{"formula": "Li₈PbO₆ (octalithium plumbate)", "sg": "R3̄", "case": "(0001) slab, terminated by 3 Li over 3 O, from the bulk band edges", "xc": "r2SCAN", "ionization potential (IP) [eV]": 4.3}